Relaxed structures from a DFT study of SiH3Cl adsorbed on Si-terminated NbSi2(10-12) precovered with 7.8 CH3 per nm²

They can include metastable forms and reference structures, such as a clean host or a free molecule. Learned potentials proposed many of the starting structures, and made any amorphous part.

A slab (C12ClH39Nb27Si61), relaxed in rev-vdW-DF2 with the first 45 atoms held:
140
Lattice="14.3393 0 0 -4.658 10.7008 0 0 0 27.5" pbc="T T F"
Si 10.837 1.617 6
Si 6.56 2.243 6.037
Si -0.275 5.184 6
Si 9.787 5.81 6.037
Si 2.952 8.751 6
Si -1.325 9.377 6.037
Si 13.782 0.504 6.487
Si 2.67 4.071 6.487
Si 5.897 7.638 6.487
Nb 8.364 0.541 6.881
Si 4.105 1.081 6.863
Nb 11.592 4.108 6.881
Si 7.332 4.648 6.863
Nb 0.479 7.674 6.881
Si 10.559 8.215 6.863
Nb 0.284 2.986 7.313
Nb 3.511 6.553 7.313
Nb 6.738 10.12 7.313
Nb 1.702 0.082 7.744
Nb 4.929 3.648 7.744
Nb 8.156 7.215 7.744
Si 9.119 3.031 7.763
Si -1.993 6.598 7.763
Si 1.234 10.165 7.763
Si 12.238 1.901 8.138
Si 1.126 5.468 8.138
Si 4.353 9.035 8.138
Si 6.803 2.023 8.588
Si 2.526 2.649 8.626
Si 10.03 5.59 8.588
Si 5.753 6.216 8.626
Si -1.082 9.157 8.588
Si 8.981 9.783 8.626
Si 9.748 0.911 9.076
Si -1.364 4.478 9.076
Si 1.863 8.045 9.076
Nb 4.331 0.947 9.47
Si 0.071 1.487 9.451
Nb 7.558 4.514 9.47
Si 3.298 5.054 9.451
Nb 10.785 8.081 9.47
Si 6.525 8.621 9.451
Nb 10.589 3.393 9.901
Nb -0.523 6.96 9.901
Nb 2.704 10.526 9.901
Nb 12.002 0.479 10.283
Si 5.064 3.443 10.328
Si 8.325 7.008 10.32
Nb 4.131 7.641 10.284
Si -2.796 10.589 10.331
Nb 0.912 4.068 10.402
Si 8.2 2.293 10.685
Si 11.425 5.866 10.672
Si 0.33 9.411 10.713
Si 1.746 6.668 11.098
Si 4.952 10.207 11.13
Si 5.968 6.01 11.219
Si 12.847 3.034 11.277
Si 9.186 9.559 11.284
Si 2.666 2.472 11.447
Si 5.66 1.359 11.797
Si 8.916 4.903 11.786
Si -2.19 8.486 11.788
Nb 0.257 1.268 12.008
Nb 3.573 5.023 11.956
Si -0.769 5.44 12.04
Nb 6.735 8.528 11.972
Si 10.383 1.89 12.129
Si 2.544 8.993 12.117
Nb 3.35 0.168 12.415
Nb 6.58 3.787 12.379
Nb 9.821 7.308 12.427
Nb 7.955 0.801 12.773
Nb 11.172 4.431 12.791
Si 4.447 7.582 12.848
Nb 0.179 7.879 12.839
Si 12.041 0.3 12.917
Si 1.289 4.988 13.224
Si 7.416 6.324 13.177
Si 4.235 2.871 13.313
Si -2.198 6.697 13.526
Si -3.593 9.955 13.457
Si 1.033 10.263 13.538
Si 8.879 3.078 13.604
Si 5.232 9.951 13.758
Si 2.458 6.985 13.971
H -1.489 4.011 14.18
Si 13.52 1.604 14.343
H 9.446 7.707 14.44
H 11.401 2.875 14.452
H 6.354 4.292 14.543
H 3.283 0.478 14.585
C 9.725 8.794 14.64
C 12.434 3.146 14.745
C 6.663 5.375 14.672
H 8.744 9.254 14.825
C -2.251 10.519 14.815
H 7.651 0.825 14.878
H 0.984 3.147 14.877
C 6.689 0.223 15.04
C 1.009 4.245 14.974
H 5.74 5.888 14.981
H -0.298 7.945 14.953
C -1.204 7.261 15.066
C 4.027 2.823 15.224
H 1.773 0.478 15.425
H -1.843 9.722 15.444
H 3.051 2.44 15.547
C 9.189 3.446 15.476
H 0.099 4.581 15.482
H 7.379 5.358 15.505
H 4.129 3.855 15.593
H 1.873 4.506 15.597
H -0.832 6.377 15.601
H 10.28 8.706 15.587
C 5.547 9.653 15.631
H 2.363 10.056 15.628
H 6.085 0.883 15.675
H 4.803 2.219 15.711
H 9.649 4.424 15.693
H -1.858 7.83 15.743
H 12.411 3.451 15.803
H 6.275 8.845 15.799
H 9.842 2.659 15.883
C 2.805 6.92 15.855
H 8.226 3.387 16.008
C 13.649 0.95 16.145
H 3.582 6.181 16.108
H 5.946 10.582 16.072
H 3.161 7.904 16.192
H 4.617 9.406 16.166
H 14.167 -0.001 16.303
H 1.891 6.674 16.417
H 12.642 0.868 16.584
H -0.153 1.725 16.72
H 0.427 8.741 17.08
Cl 4.163 0.51 18.274
Si 0.679 9.507 18.328
H 2.106 9.917 18.409
H 0.293 8.707 19.521

A slab (C12ClH39Nb27Si61), relaxed in rev-vdW-DF2 with the first 45 atoms held:
140
Lattice="14.3393 0 0 -4.658 10.7008 0 0 0 27.5" pbc="T T F"
Si 10.837 1.617 6
Si 6.56 2.243 6.037
Si -0.275 5.184 6
Si 9.787 5.81 6.037
Si 2.952 8.751 6
Si -1.325 9.377 6.037
Si 13.782 0.504 6.487
Si 2.67 4.071 6.487
Si 5.897 7.638 6.487
Nb 8.364 0.541 6.881
Si 4.105 1.081 6.863
Nb 11.592 4.108 6.881
Si 7.332 4.648 6.863
Nb 0.479 7.674 6.881
Si 10.559 8.215 6.863
Nb 0.284 2.986 7.313
Nb 3.511 6.553 7.313
Nb 6.738 10.12 7.313
Nb 1.702 0.082 7.744
Nb 4.929 3.648 7.744
Nb 8.156 7.215 7.744
Si 9.119 3.031 7.763
Si -1.993 6.598 7.763
Si 1.234 10.165 7.763
Si 12.238 1.901 8.138
Si 1.126 5.468 8.138
Si 4.353 9.035 8.138
Si 6.803 2.023 8.588
Si 2.526 2.649 8.626
Si 10.03 5.59 8.588
Si 5.753 6.216 8.626
Si -1.082 9.157 8.588
Si 8.981 9.783 8.626
Si 9.748 0.911 9.076
Si -1.364 4.478 9.076
Si 1.863 8.045 9.076
Nb 4.331 0.947 9.47
Si 0.071 1.487 9.451
Nb 7.558 4.514 9.47
Si 3.298 5.054 9.451
Nb 10.785 8.081 9.47
Si 6.525 8.621 9.451
Nb 10.589 3.393 9.901
Nb -0.523 6.96 9.901
Nb 2.704 10.526 9.901
Nb 12.011 0.485 10.278
Si 5.065 3.451 10.342
Si 8.315 7.002 10.321
Nb 4.136 7.642 10.295
Si -2.775 10.577 10.335
Nb 0.908 4.075 10.413
Si 8.202 2.302 10.68
Si 11.414 5.853 10.685
Si 0.324 9.419 10.728
Si 1.741 6.664 11.096
Si 4.956 10.217 11.131
Si 9.173 9.534 11.215
Si 12.85 3.055 11.27
Si 5.959 6.004 11.317
Si 2.676 2.438 11.393
Si 5.658 1.375 11.785
Si 8.871 4.887 11.779
Si -2.16 8.421 11.775
Nb 0.264 1.292 11.977
Nb 3.534 5.012 11.976
Nb 6.75 8.547 11.952
Si 10.402 1.895 12.125
Si -0.806 5.48 12.099
Si 2.591 8.996 12.121
Nb 9.83 7.301 12.39
Nb 3.359 0.108 12.495
Nb 6.52 3.753 12.51
Nb 8 0.83 12.768
Nb 11.136 4.408 12.796
Si 12.108 0.326 12.885
Si 4.475 7.603 12.864
Nb 0.181 7.951 12.924
Si -3.74 9.799 13.161
Si 4.106 2.829 13.328
Si 1.252 4.958 13.26
Si 7.434 6.39 13.303
Si 1.151 10.338 13.491
Si 8.867 3.14 13.55
Si -2.2 6.632 13.752
Si 5.315 10.048 13.763
Si 2.458 6.976 13.952
H -1.646 3.822 14.213
Si -0.616 1.567 14.346
H 3.149 0.229 14.393
H 9.485 7.705 14.429
H 11.453 2.517 14.647
C 9.688 8.825 14.552
H 8.689 9.262 14.686
H 7.734 0.901 14.846
C 12.456 2.915 14.831
C 6.284 3.794 14.848
H 10.522 4.748 14.847
H 0.011 8.031 14.784
Si -1.039 9.388 14.75
C 6.772 0.298 15
C 9.625 4.088 15.028
H 2.456 2.269 15.095
C 3.499 2.609 15.129
C 0.819 4.455 15.06
H 5.48 4.494 15.121
H 0.677 3.373 15.155
C 7.028 6.711 15.157
H 5.997 2.818 15.256
H 5.955 6.551 15.335
H -2.302 8.83 15.263
H 7.165 4.097 15.42
H 8.887 4.809 15.394
H -0.073 4.979 15.418
H 7.251 7.765 15.362
H 10.237 8.844 15.502
H 6.149 0.97 15.599
H 2.416 10.146 15.622
H 4.075 1.858 15.686
H 3.557 3.562 15.674
H 1.663 4.718 15.709
C -2.177 6.458 15.691
C 5.565 9.891 15.665
H 9.918 3.416 15.846
C 2.796 7.012 15.83
H 12.51 3.251 15.878
H 7.584 6.1 15.881
H 6.622 9.749 15.933
H -2.098 5.394 15.958
H 9.872 0.122 16.137
H 0.721 0.251 16.085
C -0.201 0.847 16.069
H 3.557 6.272 16.127
H 11.206 6.819 16.101
H 3.172 8.01 16.1
H 4.994 9.055 16.093
H -1.363 6.996 16.195
H 1.876 6.838 16.406
H 13.319 0.249 16.498
H -0.048 1.709 16.74
Cl -0.324 9.931 16.697

A slab (C12ClH39Nb27Si61), relaxed in rev-vdW-DF2 with the first 45 atoms held:
140
Lattice="14.3393 0 0 -4.658 10.7008 0 0 0 27.5" pbc="T T F"
Si 10.837 1.617 6
Si 6.56 2.243 6.037
Si -0.275 5.184 6
Si 9.787 5.81 6.037
Si 2.952 8.751 6
Si -1.325 9.377 6.037
Si 13.782 0.504 6.487
Si 2.67 4.071 6.487
Si 5.897 7.638 6.487
Nb 8.364 0.541 6.881
Si 4.105 1.081 6.863
Nb 11.592 4.108 6.881
Si 7.332 4.648 6.863
Nb 0.479 7.674 6.881
Si 10.559 8.215 6.863
Nb 0.284 2.986 7.313
Nb 3.511 6.553 7.313
Nb 6.738 10.12 7.313
Nb 1.702 0.082 7.744
Nb 4.929 3.648 7.744
Nb 8.156 7.215 7.744
Si 9.119 3.031 7.763
Si -1.993 6.598 7.763
Si 1.234 10.165 7.763
Si 12.238 1.901 8.138
Si 1.126 5.468 8.138
Si 4.353 9.035 8.138
Si 6.803 2.023 8.588
Si 2.526 2.649 8.626
Si 10.03 5.59 8.588
Si 5.753 6.216 8.626
Si -1.082 9.157 8.588
Si 8.981 9.783 8.626
Si 9.748 0.911 9.076
Si -1.364 4.478 9.076
Si 1.863 8.045 9.076
Nb 4.331 0.947 9.47
Si 0.071 1.487 9.451
Nb 7.558 4.514 9.47
Si 3.298 5.054 9.451
Nb 10.785 8.081 9.47
Si 6.525 8.621 9.451
Nb 10.589 3.393 9.901
Nb -0.523 6.96 9.901
Nb 2.704 10.526 9.901
Nb 12.009 0.487 10.293
Si 5.057 3.433 10.336
Si 8.321 6.999 10.317
Nb 4.133 7.644 10.284
Si -2.773 10.597 10.344
Nb 0.913 4.066 10.405
Si 8.194 2.293 10.686
Si 11.423 5.864 10.676
Si 0.328 9.419 10.716
Si 1.747 6.673 11.099
Si 4.952 10.211 11.133
Si 5.966 6.012 11.219
Si 9.161 9.541 11.244
Si 12.836 3.054 11.279
Si 2.666 2.462 11.481
Si 5.627 1.36 11.843
Si 8.917 4.895 11.788
Si -2.16 8.466 11.775
Nb 0.234 1.299 11.988
Nb 3.571 5.025 11.955
Si -0.768 5.438 12.043
Nb 6.734 8.533 11.974
Si 10.381 1.896 12.134
Si 2.546 8.998 12.12
Nb 6.579 3.79 12.38
Nb 9.822 7.309 12.412
Nb 3.315 0.153 12.547
Nb 7.954 0.804 12.773
Nb 11.168 4.439 12.806
Si 4.45 7.583 12.847
Nb 0.178 7.881 12.838
Si 12.05 0.321 12.93
Si 1.294 4.989 13.232
Si 7.424 6.336 13.173
Si -3.735 9.831 13.177
Si 4.239 2.9 13.352
Si -2.184 6.706 13.533
Si 1.035 10.256 13.549
Si 8.871 3.076 13.604
Si 5.247 9.971 13.766
Si 2.456 7.002 13.969
H -1.508 4.03 14.235
Si 13.57 1.642 14.337
H 11.412 2.849 14.45
H 9.565 7.73 14.498
H 6.387 4.321 14.558
C 9.846 8.826 14.636
C 6.681 5.407 14.679
C 12.432 3.136 14.77
C 3.017 0.147 14.877
H 7.639 0.818 14.882
H 1.043 3.168 14.922
H -0.266 7.984 14.93
H 8.895 9.29 14.934
C 6.668 0.234 15.048
C 1.017 4.268 14.992
H 5.755 5.916 14.983
H 2.221 0.87 15.116
C -1.192 7.324 15.053
C 4.128 3.022 15.267
H -1.951 9.877 15.288
H 3.91 0.442 15.444
C 9.215 3.492 15.458
H 4.179 4.092 15.515
H 0.087 4.578 15.481
H 7.397 5.407 15.512
H -3.807 8.799 15.495
H 6.053 0.921 15.642
H 9.701 4.465 15.646
H 1.86 4.579 15.621
H -0.846 6.463 15.642
C 5.574 9.666 15.635
H 3.205 2.607 15.688
H -1.827 7.953 15.692
H 2.317 10.093 15.684
H 4.981 2.528 15.757
H 12.382 3.413 15.834
H 6.303 8.856 15.792
H 9.851 2.701 15.881
C 2.773 6.991 15.856
H 8.257 3.476 16
C 13.841 0.955 16.107
H 3.548 6.266 16.149
H 5.979 10.593 16.073
H 0.285 0.195 16.191
H 3.118 7.989 16.165
H 4.649 9.419 16.177
H 1.85 6.768 16.412
H 12.909 0.556 16.541
H -0.194 1.817 16.724
H -2.653 9.523 17.808
Cl 0.246 9.297 17.902
H 3.195 0.96 18.012
Si -1.52 10.243 18.448
H -1.627 10.151 19.928

A slab (C12ClH39Nb27Si61), relaxed in rev-vdW-DF2 with the first 45 atoms held:
140
Lattice="14.3393 0 0 -4.658 10.7008 0 0 0 27.5" pbc="T T F"
Si 10.837 1.617 6
Si 6.56 2.243 6.037
Si -0.275 5.184 6
Si 9.787 5.81 6.037
Si 2.952 8.751 6
Si -1.325 9.377 6.037
Si 13.782 0.504 6.487
Si 2.67 4.071 6.487
Si 5.897 7.638 6.487
Nb 8.364 0.541 6.881
Si 4.105 1.081 6.863
Nb 11.592 4.108 6.881
Si 7.332 4.648 6.863
Nb 0.479 7.674 6.881
Si 10.559 8.215 6.863
Nb 0.284 2.986 7.313
Nb 3.511 6.553 7.313
Nb 6.738 10.12 7.313
Nb 1.702 0.082 7.744
Nb 4.929 3.648 7.744
Nb 8.156 7.215 7.744
Si 9.119 3.031 7.763
Si -1.993 6.598 7.763
Si 1.234 10.165 7.763
Si 12.238 1.901 8.138
Si 1.126 5.468 8.138
Si 4.353 9.035 8.138
Si 6.803 2.023 8.588
Si 2.526 2.649 8.626
Si 10.03 5.59 8.588
Si 5.753 6.216 8.626
Si -1.082 9.157 8.588
Si 8.981 9.783 8.626
Si 9.748 0.911 9.076
Si -1.364 4.478 9.076
Si 1.863 8.045 9.076
Nb 4.331 0.947 9.47
Si 0.071 1.487 9.451
Nb 7.558 4.514 9.47
Si 3.298 5.054 9.451
Nb 10.785 8.081 9.47
Si 6.525 8.621 9.451
Nb 10.589 3.393 9.901
Nb -0.523 6.96 9.901
Nb 2.704 10.526 9.901
Nb 12.008 0.491 10.282
Si 5.056 3.43 10.315
Si 8.323 7 10.321
Nb 4.133 7.647 10.295
Si -2.774 10.574 10.339
Nb 0.904 4.074 10.412
Si 8.206 2.283 10.699
Si 11.417 5.855 10.684
Si 0.325 9.418 10.732
Si 1.75 6.66 11.092
Si 4.957 10.221 11.132
Si 9.176 9.534 11.211
Si 12.851 3.048 11.266
Si 5.966 6.033 11.263
Si 2.673 2.439 11.389
Si 5.677 1.376 11.791
Si 8.877 4.87 11.776
Si -2.156 8.418 11.777
Nb 6.753 8.55 11.947
Nb 0.266 1.287 11.985
Nb 3.573 5.002 11.978
Si -0.808 5.469 12.099
Si 2.597 8.98 12.114
Si 10.387 1.914 12.156
Nb 6.504 3.811 12.438
Nb 9.832 7.299 12.39
Nb 3.361 0.111 12.505
Nb 8.016 0.813 12.789
Nb 11.139 4.392 12.785
Si 12.106 0.343 12.871
Si 4.489 7.59 12.866
Nb 0.185 7.937 12.915
Si 1.272 4.934 13.235
Si -3.744 9.79 13.166
Si 4.126 2.794 13.307
Si 7.416 6.399 13.26
Si 1.158 10.312 13.481
Si 8.66 3.147 13.76
Si -2.196 6.617 13.751
Si 5.334 10.045 13.766
Si 2.464 6.957 13.942
H 12.67 3.769 14.219
H 3.139 0.278 14.391
Si -0.6 1.536 14.359
H 9.474 7.688 14.427
H 5.968 4.101 14.53
C 9.67 8.809 14.553
H 11.466 2.464 14.736
H 8.669 9.24 14.685
Si -1.063 9.4 14.73
C 6.907 3.562 14.837
H 10.677 4.656 14.824
H -0.003 8.06 14.776
H 7.775 0.775 14.875
C 12.473 2.872 14.866
C 6.797 0.19 15.009
C 9.704 4.141 15.044
C 0.897 4.362 15.025
H 0.815 3.267 15.065
C 6.976 6.632 15.127
C 3.787 2.675 15.189
H -2.319 8.814 15.233
H 2.742 2.376 15.348
H 6.578 2.624 15.287
H 5.962 6.264 15.346
H 6.993 7.711 15.318
H -0.014 4.82 15.427
H 9.089 4.975 15.396
H 10.216 8.828 15.504
H 7.303 4.201 15.629
H 2.431 9.997 15.576
H 6.189 0.827 15.66
H 4.411 1.923 15.689
H 3.957 3.653 15.669
H 1.742 4.641 15.666
C -2.13 6.44 15.689
C 5.603 9.9 15.668
H 7.676 6.168 15.838
C 2.807 6.955 15.821
H 12.572 3.233 15.902
H 9.943 3.485 15.895
H 6.646 9.676 15.934
H -2.013 5.379 15.953
H 0.747 0.215 16.088
H 9.995 0.17 16.12
C -0.176 0.81 16.076
H 3.551 6.193 16.102
H 11.25 6.772 16.117
H 3.21 7.938 16.109
H 4.963 9.129 16.121
H -1.324 7.002 16.178
H 1.884 6.791 16.395
H 13.347 0.209 16.507
H -0.023 1.671 16.748
Cl -0.377 9.944 16.692

A slab (C12ClH39Nb27Si61), relaxed in rev-vdW-DF2 with the first 45 atoms held:
140
Lattice="14.3393 0 0 -4.658 10.7008 0 0 0 27.5" pbc="T T F"
Si 10.837 1.617 6
Si 6.56 2.243 6.037
Si -0.275 5.184 6
Si 9.787 5.81 6.037
Si 2.952 8.751 6
Si -1.325 9.377 6.037
Si 13.782 0.504 6.487
Si 2.67 4.071 6.487
Si 5.897 7.638 6.487
Nb 8.364 0.541 6.881
Si 4.105 1.081 6.863
Nb 11.592 4.108 6.881
Si 7.332 4.648 6.863
Nb 0.479 7.674 6.881
Si 10.559 8.215 6.863
Nb 0.284 2.986 7.313
Nb 3.511 6.553 7.313
Nb 6.738 10.12 7.313
Nb 1.702 0.082 7.744
Nb 4.929 3.648 7.744
Nb 8.156 7.215 7.744
Si 9.119 3.031 7.763
Si -1.993 6.598 7.763
Si 1.234 10.165 7.763
Si 12.238 1.901 8.138
Si 1.126 5.468 8.138
Si 4.353 9.035 8.138
Si 6.803 2.023 8.588
Si 2.526 2.649 8.626
Si 10.03 5.59 8.588
Si 5.753 6.216 8.626
Si -1.082 9.157 8.588
Si 8.981 9.783 8.626
Si 9.748 0.911 9.076
Si -1.364 4.478 9.076
Si 1.863 8.045 9.076
Nb 4.331 0.947 9.47
Si 0.071 1.487 9.451
Nb 7.558 4.514 9.47
Si 3.298 5.054 9.451
Nb 10.785 8.081 9.47
Si 6.525 8.621 9.451
Nb 10.589 3.393 9.901
Nb -0.523 6.96 9.901
Nb 2.704 10.526 9.901
Nb 12.002 0.481 10.284
Si 5.063 3.443 10.326
Si 8.322 7.016 10.316
Nb 4.129 7.645 10.284
Si -2.795 10.588 10.328
Nb 0.91 4.069 10.406
Si 8.204 2.291 10.692
Si 11.413 5.858 10.685
Si 0.332 9.41 10.712
Si 1.745 6.672 11.1
Si 4.946 10.214 11.143
Si 5.965 6.015 11.212
Si 12.844 3.033 11.281
Si 9.184 9.559 11.285
Si 2.668 2.471 11.441
Si 5.671 1.36 11.804
Si 8.918 4.911 11.752
Si -2.187 8.483 11.785
Nb 0.265 1.261 12.002
Nb 3.571 5.024 11.954
Si -0.78 5.434 12.037
Nb 6.73 8.533 11.97
Si 10.397 1.889 12.122
Si 2.543 9.004 12.114
Nb 3.356 0.167 12.409
Nb 6.571 3.8 12.379
Nb 9.816 7.316 12.416
Nb 7.968 0.813 12.81
Nb 11.152 4.417 12.837
Si 4.435 7.6 12.847
Nb 0.175 7.878 12.839
Si 12.054 0.283 12.915
Si 1.287 4.981 13.221
Si 7.392 6.334 13.175
Si 4.231 2.867 13.308
Si -3.585 9.942 13.447
Si 8.864 3.129 13.544
Si -2.193 6.696 13.529
Si 1.032 10.26 13.54
Si 5.246 9.957 13.776
Si 2.453 6.978 13.97
H -1.463 3.907 14.123
Si 13.589 1.53 14.351
H 11.479 2.719 14.432
H 9.453 7.69 14.431
H 3.288 0.474 14.57
H 6.366 4.314 14.58
C 9.739 8.776 14.635
C 12.487 3.053 14.727
C 6.55 5.428 14.661
H 5.56 5.877 14.826
H 8.759 9.235 14.832
C -2.242 10.509 14.802
H 7.626 0.824 14.92
H 0.981 3.143 14.878
H 10.449 4.77 14.93
C 1 4.241 14.97
H -0.308 7.961 14.957
C 6.674 0.203 15.057
C 9.589 4.05 15.074
C -1.211 7.272 15.072
C 4.025 2.819 15.219
H 1.785 0.465 15.418
H -1.825 9.716 15.428
H 3.052 2.428 15.542
H 0.083 4.576 15.468
H 8.812 4.69 15.507
H 4.118 3.852 15.589
H 1.858 4.509 15.598
H 7.148 5.532 15.579
H -0.833 6.389 15.605
H 10.302 8.681 15.576
C 5.581 9.631 15.64
H 2.354 10.029 15.631
H 6.052 0.84 15.699
H 4.808 2.221 15.704
H 9.924 3.325 15.828
H 12.454 3.387 15.775
H -1.864 7.837 15.751
H 6.326 8.834 15.79
C 2.797 6.912 15.856
H 3.577 6.178 16.113
H 5.962 10.561 16.094
C 13.7 0.89 16.159
H 3.148 7.899 16.194
H 4.659 9.355 16.174
H 9.565 10.647 16.337
H 1.884 6.662 16.416
H 12.687 0.807 16.583
H -0.117 1.679 16.729
H 0.433 8.653 17.134
Cl 4.038 0.415 18.233
Si 0.646 9.482 18.349
H 2.049 9.974 18.405
H 0.31 8.712 19.575

A slab (C12ClH39Nb27Si61), relaxed in rev-vdW-DF2 with the first 45 atoms held:
140
Lattice="14.3393 0 0 -4.658 10.7008 0 0 0 27.5" pbc="T T F"
Si 10.837 1.617 6
Si 6.56 2.243 6.037
Si -0.275 5.184 6
Si 9.787 5.81 6.037
Si 2.952 8.751 6
Si -1.325 9.377 6.037
Si 13.782 0.504 6.487
Si 2.67 4.071 6.487
Si 5.897 7.638 6.487
Nb 8.364 0.541 6.881
Si 4.105 1.081 6.863
Nb 11.592 4.108 6.881
Si 7.332 4.648 6.863
Nb 0.479 7.674 6.881
Si 10.559 8.215 6.863
Nb 0.284 2.986 7.313
Nb 3.511 6.553 7.313
Nb 6.738 10.12 7.313
Nb 1.702 0.082 7.744
Nb 4.929 3.648 7.744
Nb 8.156 7.215 7.744
Si 9.119 3.031 7.763
Si -1.993 6.598 7.763
Si 1.234 10.165 7.763
Si 12.238 1.901 8.138
Si 1.126 5.468 8.138
Si 4.353 9.035 8.138
Si 6.803 2.023 8.588
Si 2.526 2.649 8.626
Si 10.03 5.59 8.588
Si 5.753 6.216 8.626
Si -1.082 9.157 8.588
Si 8.981 9.783 8.626
Si 9.748 0.911 9.076
Si -1.364 4.478 9.076
Si 1.863 8.045 9.076
Nb 4.331 0.947 9.47
Si 0.071 1.487 9.451
Nb 7.558 4.514 9.47
Si 3.298 5.054 9.451
Nb 10.785 8.081 9.47
Si 6.525 8.621 9.451
Nb 10.589 3.393 9.901
Nb -0.523 6.96 9.901
Nb 2.704 10.526 9.901
Si 5.101 3.445 10.332
Nb 0.902 4.062 10.291
Si 8.34 6.975 10.322
Nb 4.111 7.626 10.325
Si -2.813 10.55 10.332
Nb 12.009 0.501 10.385
Si 8.156 2.301 10.676
Si 11.447 5.84 10.731
Si 0.274 9.435 10.685
Si 12.871 3.082 11.08
Si 5.983 6.003 11.069
Si 2.738 2.429 11.231
Si 1.767 6.644 11.185
Si 4.99 10.215 11.25
Si 9.139 9.552 11.34
Si 5.646 1.401 11.772
Si 8.936 4.807 11.806
Si -2.22 8.415 11.77
Nb 0.335 1.417 11.965
Si 10.256 1.887 11.987
Nb 3.537 4.937 12.017
Nb 6.736 8.409 11.984
Si 2.459 8.99 12.063
Si -0.693 5.432 12.191
Nb 9.823 7.252 12.429
Nb 3.309 0.141 12.465
Nb 6.49 3.876 12.534
Nb 7.93 0.844 12.75
Nb 11.289 4.244 12.799
Nb 0.074 7.986 12.844
Si 1.172 3.892 12.853
Si 12.306 1.208 13.047
Si 7.574 6.277 13.239
Si 4.482 8.738 13.229
Si 4.004 2.689 13.334
Si -3.792 9.909 13.327
Si 1.06 10.328 13.442
Si 1.714 6.117 13.747
Si 5.158 6.219 13.677
Si 8.758 3.099 13.775
Si -2.205 6.6 13.753
Si -0.846 3.14 13.92
H 3.076 0.217 14.347
H 7.121 9.827 14.409
C 11.569 0.212 14.504
H 10.481 0.352 14.497
H 9.582 7.32 14.571
Si -1.167 9.31 14.647
H 6.141 3.565 14.735
H 0.044 8.051 14.707
H 7.527 0.973 14.829
C 8.631 6.735 14.792
H 11.024 4.122 14.91
C 6.527 0.435 14.956
C 7.227 3.624 14.995
H -2.446 8.663 15.037
C 10.105 3.489 15.107
C 4.31 9.093 15.12
C 3.603 2.673 15.217
C -4.321 10.04 15.183
H 2.509 2.599 15.315
H 4.219 10.168 15.316
H 9.082 10.593 15.268
H 5.866 1.211 15.357
H 8.982 5.907 15.418
H 8.049 7.444 15.402
H 11.949 0.533 15.486
H 10.512 2.539 15.481
H 7.399 4.57 15.513
H 3.414 8.598 15.522
C 5.204 6.203 15.606
H 7.341 2.803 15.721
H 3.926 3.608 15.697
C 1.773 5.947 15.654
C -2.083 6.324 15.671
H 5.197 8.74 15.661
H 9.909 9.082 15.71
H 2.053 10.383 15.73
H -3.544 10.62 15.704
H 4.033 1.82 15.76
C -0.524 2.877 15.788
H 9.638 4.022 15.948
H 5.259 5.157 15.938
H -1.706 5.307 15.856
H 0.157 2.03 15.952
H 2.38 5.108 16.016
H 0.736 5.821 15.998
H 4.295 6.637 16.034
H 6.07 6.73 16.03
H 11.254 6.389 16.123
H 2.136 6.885 16.102
H -0.058 3.772 16.226
H -1.429 7.032 16.198
H 12.881 2.682 16.337
Cl -0.572 9.852 16.638
